Calculated properties

HSE06 predicts that Ba3Mg2Cu2As4 [P-3m1] has an E_f of -1.0 eV/atom. PET-MAD-S 1.6 (machine-learned potential) predicts that Zn2C [P63/mmc] has an E_f of 0.9 eV/atom. MS2 predicts that Cd3STe2 [Imm2] (remark: doubtful: it includes the strain energy of another functional's geometry) has an E_f of -0.5 eV/atom. optB88-vdW gives LaRhPt [Imma] an E_f of -0.9 eV/atom. r²SCAN-L predicts that Rh2ZnB2 [I4/mmm] has an E_f of -0.3 eV/atom. HSE06 predicts that TiHfN2 [R-3m] has an E_f of -1.8 eV/atom. r2SCAN gives Zn8S7Se [P3m1] an E_f of -1.0 eV/atom. PET-OMat-S (machine-learned potential) gives ScIr2AgB2 [Cmmm] an E_f of -0.3 eV/atom. r2SCAN predicts that VPt2Ag [P4/mmm] has an E_f of -0.4 eV/atom. r2SCAN predicts that SrZrPd2 [P4/mmm] (remark: doubtful: it includes the strain energy of another functional's geometry) has an E_f of -0.6 eV/atom. PET-OMat-S (machine-learned potential) gives Mg2Hg2ZnTe5 [R3m] an E_f of -0.5 eV/atom. RPA@r²SCAN predicts that KLiF2 [R-3m] has an E_f of -2.8 eV/atom.